{"formula": "Ni(PF3) on Ni-terminated δ-Ni2Si(100), indexed with b < a < c", "xc": "RPBE//rev-vdW-DF2", "remark": "the same calculation in rev-vdW-DF2 missed its lab check", "energy of formation from Ni(s), HF(g), PH3(g) and H2(g) [eV]": -2.25}
{"formula": "mitrofanovite Pt3Te4", "case": "r²SCAN geometry", "xc": "DFT-PBEsol", "remark": "without dispersion, so weakly bound layers or chains may lie too far apart", "areal ballistic conductance for transport normal to the (0001) plane [×10¹⁵ S/m²]": 0.252, "areal ballistic conductance for transport normal to the (10-10) plane [×10¹⁵ S/m²]": 0.418, "areal ballistic conductance for transport normal to the (11-20) plane [×10¹⁵ S/m²]": 0.414, "areal ballistic conductance for transport normal to the (10-11) plane [×10¹⁵ S/m²]": 0.419}
{"formula": "the gas-phase dissociative electron attachment e⁻ + SiBr3 → SiBr2 + Br⁻", "xc": "CCSD(T)//ωB97X-D3(BJ)", "remark": "not checked against measurements", "0 K thermochemical threshold energy [eV]": -1.16}
{"formula": "a shorted capacitor of tetragonal (P4mm) PbTiO3 (001) between Pt(001) electrodes", "case": "17 cation planes thick, ending in TiO2, at -3% biaxial strain, fcc Pt strained to fit the film, abrupt single-domain model, planes counted from the interface that the polarization points away from", "xc": "r2SCAN+rVV10", "remark": "not checked against measurements", "layer-resolved out-of-plane cation–anion polar shift (cation layer 7) [Å]": 0.50, "layer-resolved out-of-plane cation–anion polar shift (cation layer 8) [Å]": 0.74, "layer-resolved out-of-plane cation–anion polar shift (cation layer 9) [Å]": 0.51, "layer-resolved out-of-plane cation–anion polar shift (cation layer 10) [Å]": 0.73, "layer-resolved out-of-plane cation–anion polar shift (cation layer 11) [Å]": 0.50, "layer-resolved out-of-plane cation–anion polar shift (cation layer 12) [Å]": 0.73}
{"formula": "gaseous NbO(OMe)3⁺", "case": "doublet, cation of: trimethoxooxoniobium", "xc": "ωB97X-D3(BJ)", "net Hirshfeld charge on the Nb atom [e]": 1.14, "net Hirshfeld charge on the single-atom oxygen ligand of the central niobium [e]": -0.17, "minimum Hirshfeld charge of any OMe ligand [e]": 0.00, "max. Hirshfeld charge per OMe ligand [e]": 0.03, "Hirshfeld ρ_s(Nb)": 0.00, "Hirshfeld N_α − N_β for the terminal O on the central Nb": 0.91}
{"formula": "aqueous conversion of C10H17N2O8⁺ (singlet, protonated at amine N ×2 and carboxyl O ×3) to C10H17N2O8⁺ (singlet, protonated at amine N and carboxyl O ×4)", "case": "ligand, in any protonation state: ethylenediaminetetraacetate", "xc": "r2SCAN-D4/SMD//B3LYP-D4 with no outer waters", "remark": "not checked against measurements", "standard Gibbs energy change at 25 °C [kJ/mol]": 2.3}
{"formula": "bare Cu(100)", "case": "O atom (in O2; bonded to O, and to 2 Cu of the surface; one of 2 alike) of reacted O3 (split into O (on Cu) and O2 (on Cu)), coverage 0.99 per nm²", "xc": "PBEsol ΔSCF on r2SCAN+rVV10 geometries", "remark": "not checked against measurements; other products may be lower", "ΔE_B(O 1s) vs. O bonded to O in O3(g), Φ of the adsorbate-free surface added [eV]": -6.54}
{"formula": "amorphous SiO2 with 4.1 OH per nm²", "case": "reaction O-H* + HfCpCl3 → O-HfCl3* + CpH (HfCpCl3 = trichloro(cyclopentadienyl)hafnium) at a full inhibitor layer of bis(dimethylamino)dimethylsilane (bound by SiMe2(NMe2)2 + H* → SiC4H12N* + C2H7N; 2.1 per nm²), 1.45 nm² cell", "xc": "optB88-vdW//r2SCAN+rVV10", "remark": "not checked against measurements; one patch of a glass that a learned potential made; the slab has a lower form", "reaction energy before product desorption, relative to the separated reactants [eV]": -0.03}
{"formula": "Ga2O3 with an amorphous structure", "case": "O atom (bonded to 3 Ga; 2.57 Å from the defect) at an O vacancy (charge 0; the missing O was bonded to 3 Ga; nearest metals Ga at 1.2 Å, Ga at 1.9 Å, Ga at 2.5 Å, Ga at 3.3 Å and Ga at 3.4 Å)", "xc": "HSE06 on r2SCAN geometries", "remark": "such values missed their lab check; a learned potential made the glass; includes a lasting rearrangement of the glass", "oxygen-17 quadrupolar coupling C_Q [MHz]": -6.13}
{"formula": "F-terminated α-Al2O3(0001) (15.3 F/nm²)", "case": "reaction Al* + 3 F* + 2 Si(CH3)3(OCH3)(g) → Al vacancy + AlF(OCH3)2(g) + 2 SiF(CH3)3(g) at a top Al atom (originally bonded to 3 O and 3 F), 1.37 nm² supercell", "xc": "r2SCAN+rVV10", "remark": "this method missed its lab check on which materials etch", "ΔE_rxn per atom removed (overall reaction) [eV]": 4.77}
{"formula": "Cl–Si(100)(2×1) with one Si–Cl bond per dimer atom", "case": "S atom (in O2S; bonded to 2 O, and to Si of the surface) of reacted SO2 (inserted into a surface Si-Si bond), surface coverage 0.85 nm⁻²", "xc": "HSE06 ΔSCF on r2SCAN+rVV10 geometries", "remark": "its lab check passed, but had no case like this; other products may be lower; less sure, as electrons probably drifted into a level that the hole pulls down", "E_B(S 2p3/2) (adsorbate-free surface E_vac = 0, calibrated to one experimental line) [eV]": 171.11}
{"formula": "β-Si3N4", "case": "pair made of a substitutional C impurity at the Si site and the H interstitial, total magnetization (μB): 0 for q = -1, 1 for q = -2", "xc": "DFT-HSE06", "remark": "it has rearranged away from the named sites; one charge is never the lowest (negative U); one vibration describes it poorly; such values missed their lab check", "HR factor, q = -1, starting at the q = -2 geometry": 22, "effective vibrational energy ħΩ of the charge -1 state along the -1/-2 configuration coordinate [meV]": 91, "effective vibrational energy ħΩ of the charge -2 state along the -1/-2 configuration coordinate [meV]": 47, "emission FWHM at 0 K for hole capture in charge state -2 [eV]": 0.53}
{"formula": "zinc blende InSb", "sg": "F-43m, no. 216", "case": "Cr interstitial", "xc": "DD-RSH-CAM", "remark": "this charge state isn't settled", "r_min(Cr–Sb), charge state q = +1 [Å]": 2.86}
{"formula": "amorphous indium-gallium oxide (1:5 In:Ga)", "case": "Ga atom (bonded to 6 O; 3.52 Å from the defect) at interstitial H (charge -1; as H on metal; nearest metals Ga at 1.6 Å, In at 2.5 Å, Ga at 3.0 Å, Ga at 3.2 Å and Ga at 3.5 Å)", "xc": "HSE06 on r2SCAN geometries", "remark": "such values missed their lab check; a learned potential made the glass; usually not the lowest form at this charge", "C_Q(⁷¹Ga) [MHz]": -13.1}
{"formula": "amorphous hydrogenated silicon carbonitride (a-SiCN:H) containing 39 at.% hydrogen (Si36N22C28H54 model)", "case": "reaction Si-N + HF → Si-F + H-N of one molecule with one Si-N bond, attack on Si (linked to 3 N, 1 C) with N leaving (linked to 1 H, 2 Si, at 118° and 128° to the breaking bond), for one representative linkage of 1.72 Å", "xc": "PBE0-D3(BJ) on r2SCAN+rVV10 geometries", "remark": "the glass is a bond-switching model", "calculated E_g (Γ point, unreacted cell without the molecule) [eV]": 5.67, "calculated cell bandgap at the Γ point with the molecule adjacent, prior to reaction [eV]": 5.70, "calculated E_g (supercell, Γ, product state) [eV]": 5.74}
{"formula": "a-InGaZnO (In:Ga:Zn = 1:1:4)", "case": "O atom (bonded to 1 In, 1 Ga and 1 Zn; 3.25 Å from the defect) at interstitial H (charge -1; as a hydroxyl; nearest metals Zn at 2.4 Å, Zn at 2.4 Å, Ga at 3.1 Å, In at 3.4 Å and Ga at 3.4 Å)", "xc": "DFT-r2SCAN", "remark": "such values missed their lab check; a learned potential made the glass; metals trap two of the electrons, and in HSE06 such forms are almost never as stable as charge +1", "oxygen-17 quadrupolar coupling C_Q [MHz]": 4.60, "electric field gradient asymmetry parameter": 0.86}
{"formula": "4H-SiC", "case": "pair made of a C-site vacancy and a C-site vacancy, at the h site of C and the k site of C, spin moment 1 μB in charge state +3 and 0 μB in charge state +2", "xc": "HISS", "remark": "the pair isn't bound at some charges; such values missed their lab check", "relaxation energy in charge state +3, from the equilibrium geometry of charge state +2 [eV]": 0.66, "relaxation energy in charge state +2, from the equilibrium geometry of charge state +3 [eV]": 0.75}
{"formula": "Cu2LiP2", "sg": "I4/mmm, no. 139", "case": "r²SCAN geometry", "xc": "DFT-r2SCAN", "(ρ₀λ)_a, constant mean free path [×10⁻¹⁶ Ω m²]": 17.5, "resistivity–mean free path product for transport along c, constant-λ approximation [×10⁻¹⁶ Ω m²]": 16.7, "ρ_0λ from the directionally averaged conductivity in the constant-mean-free-path approximation [×10⁻¹⁶ Ω m²]": 17.2}
{"formula": "gaseous SiOFBr", "case": "name: bromofluorooxosilicon", "xc": "binary-encounter-Bethe (BEB) theory on Hartree-Fock orbitals with an ωB97M-V threshold", "remark": "not checked against measurements", "peak electron-impact total ionization cross section (TICS) [Å²]": 7.95, "E(σ_max) for electron-impact ionization [eV]": 84}
{"formula": "Ru(0001) (clean surface)", "case": "reaction [C4H9S]* + MoCl5 → Cl* + [C4H9S]MoCl4 at a full inhibitor layer of butanethiol (bound by BuSH → C4H9S* + ½ H2; 5.7 per nm²), less one molecule per cell,, 10 Pa gas pressure, 1.57 nm² cell", "xc": "transition-state theory on r2SCAN+rVV10", "remark": "not checked against measurements; from a constrained structure, not a true saddle; the adsorbed precursor is ionized, so this holds only at about one per cell; the separated products may be too high; the top may be a constrained point on the way into the layer; with estimated vibrations", "log10 of the net rate per site in s⁻¹ at 250 °C, ignoring competing reactions": -7.1, "log10 of the net rate per site in s⁻¹ at 400 °C, ignoring competing reactions": -1.4, "log10 of the net rate per site in s⁻¹ at 550 °C, ignoring competing reactions": 1.5}
{"formula": "hydroxylated monoclinic HfO2(-111), with 2.3 terminal OH and 2.3 bridging OH per nm²", "case": "band of the rock of CH3 bonded to Si (the highest in wavenumber of 3 such; 3 modes per cell) at the reacting site after the step O-H* + SiMe3(NMe2) → O-SiMe3* + HNMe2, 1.3 nm² cell", "xc": "rev-vdW-DF2", "remark": "such values missed their lab check in r2SCAN+rVV10; the product may have lower forms", "intensity-weighted band centre (harmonic) [cm^-1]": 828}
{"formula": "nitrogen substituting for oxygen in amorphous InGaZnO4 with a low density of 5.24 g/cm³", "case": "at an O position whose bonds measured 1.81 and 1.86 Å to Ga and 2.00 Å to Zn before the defect was introduced", "xc": "DFT-HSE06", "remark": "a learned potential made the glass; not checked against measurements, and a related check on crystals missed; the RPA puts such levels lower in energy; one site in one model; includes a lasting rearrangement of the glass", "E_c − ε(+/-) [eV]": 0.85}
{"formula": "defective monoclinic HfO2 (P21/c) containing non-charge-compensated O vacancies, 6.25% of O sites", "case": "σ = 0, Hf32O60 supercell", "xc": "DFT-HSE06", "remark": "not checked against measurements", "ε_r^S (static, mean)": 17.2, "direction-averaged optical permittivity": 4.96, "smallest principal static relative permittivity, strain-clamped": 14.1, "middle principal static relative permittivity at fixed strain": 17.7, "largest principal low-frequency dielectric constant, clamped (fixed strain)": 19.8}
{"formula": "ZrHfO4", "sg": "Pc, no. 7", "case": "substitutional W impurity at the Hf site, total magnetization (μB): 1 for q = -5, 0 for q = -6", "xc": "DFT-HSE06", "remark": "one charge is never the lowest (negative U); the same atoms are lower as another defect; a lower electronic state was found; an unsure charge correction; such values missed their lab check", "relaxation energy in charge state -5, from the equilibrium geometry of charge state -6 [eV]": 1.03, "HR factor, q = -5, starting at the q = -6 geometry": 44, "effective vibrational energy ħΩ of the charge -5 state along the -5/-6 configuration coordinate [meV]": 18, "relaxation energy in charge state -6, from the equilibrium geometry of charge state -5 [eV]": 1.14, "HR factor, q = -6, starting at the q = -5 geometry": 34, "effective vibrational energy ħΩ of the charge -6 state along the -5/-6 configuration coordinate [meV]": 28}